Calculations on Ni(dmap)2 adsorbed on Al/Ni-terminated NiAl(110) precovered with 4.9 C2H5 per nm² (1.64 nm² cell, dmap: 1-dimethylamino-2-propoxide) with RPBE//rev-vdW-DF2 (remark: the same calculation in rev-vdW-DF2 missed its lab check on clean surfaces; it binds differently on the clean surface) yield a weakening of adsorption relative to the clean surface (positive if weaker) of 0.60 eV.

With rev-vdW-DF2, we obtain for AlH3(N(CH3)3) adsorbed on the Al/Co-terminated (110) surface of CoAl, precovered with 3.3 PF3/nm² (simulation cell of 0.91 nm² in the surface plane) (remark: this method missed its lab check on clean surfaces; it may split as it lands) a weakening of adsorption relative to the clean surface (positive if weaker) of 0.01 eV.

Calculations on atomic I adsorbed on Co/Si-terminated CoSi(100) precovered with 0.6 iPr-dad per nm² (1.56 nm² cell, iPr-dad: 1,4-diisopropyl-1,4-diazabutadiene) with r2SCAN+rVV10//rev-vdW-DF2 (remark: the same calculation in rev-vdW-DF2 missed its lab check on clean surfaces; the energy of spin polarization is rev-vdW-DF2's; the slab's lower magnetic state isn't used; the clean surface's cell may differ in width) yield a weakening of adsorption relative to the clean surface (positive if weaker) of -0.18 eV.

Calculations on N2H4(ads) on Ir(211) at a preadsorbed hfac coverage of 1.6 nm⁻² (1.82 nm² cell, hfac: hexafluoroacetylacetonate) with RPBE//rev-vdW-DF2 (remark: the same calculation in rev-vdW-DF2 missed its lab check on clean surfaces; the clean surface's cell may differ in width) yield a weakening of adsorption relative to the clean surface (positive if weaker) of -0.70 eV.